Compound	System	Method	Remark	Result
C on Si's site with added H near the interface of SiO2 on the polar faces of 4H-SiC	1.4 Å into the 4H-SiC from interface 2, the C face, (000-1), of 4H-SiC against SiO2	HSE06 hybrid DFT	one site in one model; its depth differs with its charge	net spin moment, q = +3 0.00 μB
an O vacancy with added S near the interface of amorphous HfO2 on amorphous SiO2	1.2 Å into the amorphous HfO2 from interface 1	HSE06 hybrid DFT	one site in one model	net spin moment, q = +3 1 μB; d(S–O), shortest bond of the S atom, q = +3 1.562 Å; IAO partial charge on S (charge state +3) 0.53 e; largest Hirshfeld-projected spin on any one atom, an S atom, charge state +3 0.61 μB
O-vacancy defect near the Hf0.5Zr0.5O2(100) (orthorhombic)/Al2O3 (amorphous) interface	2.3 Å from interface 1 in a-Al2O3, coordinated by 3 Al	HSE06 hybrid DFT	one site in one model	net spin moment, q = +2 0.00 μB; d(Al–Al), shortest across the vacancy in the +2 charge state 3.18 Å
C_i near the a-HfO2/a-InGaZn4O7 interface	on the amorphous HfO2 side of interface 2 at 0.4 Å, 3 O neighbours in the +4 state and 2 O + 1 Zn in the +2 state	HSE06 hybrid DFT	one site in one model	net spin moment, q = +2 0.00 μB; d(C–O), shortest bond of the C atom, q = +2 1.244 Å; IAO partial charge on C (charge state +2) 0.11 e
interfacial N dangling bond backed by two Ga and one Al, with F added, in Si3N4 on the polar faces of Al0.25Ga0.75N	1.1 Å inside Al0.25Ga0.75N from interface 2, Si3N4/Al0.25Ga0.75N on the (000-1) N face	HSE06 hybrid DFT	one site in one model; the passivant doesn't stay bonded at the defect; the defect moves or rebonds away from this site; its depth differs with its charge	net spin moment, q = -1 1 μB; d(F–Al), shortest bond of the F atom, q = -1 1.733 Å; IAO partial charge on F (charge state -1) -0.59 e; largest Hirshfeld-projected spin on any one atom, an N atom, charge state -1 0.64 μB
interstitial H defect in the near-interface region of model 2 of the SiO2/Si(001) stack	interface 1, 0.1 Å deep in Si, 2 bonded Si neighbours when charged +1, 1 when charged -1	HSE06 hybrid DFT	one site in one model; its rebonding leaves an atom further out short of a bond	net spin moment, q = 0 1 μB; d(H–Si), shortest bond of the H atom, q = 0 1.506 Å; IAO partial charge on H (charge state 0) -0.14 e; largest Hirshfeld-projected spin on any one atom, an Si atom, charge state 0 0.52 μB